Simulation summary

Formula; Space group; Method; Remark; Mixing enthalpy with respect to Pm-3m Ni3PtN and Pm-3m Cr3PtN [meV atom⁻¹]
Cr2NiPtN; P4/mmm; hybrid DFT (HSE06); doubtful: the cell and its end members may not have kept one structure; -571.6
CrNi2PtN; P4/mmm; DFT (r2SCAN); doubtful: the cell and its end members may not have kept one structure; -137.4
Cr5NiPt2N2; I4/mmm; DFT (PBEsol); doubtful: the cell and its end members may not have kept one structure; 3.902